DFT results

## MgHg2STe2 (Cm), pressurized to 2 GPa
DFT-HSE06 results
longest distance from Mg to its first shell of neighbours: 2.401 Å
change in volume: -4.083 %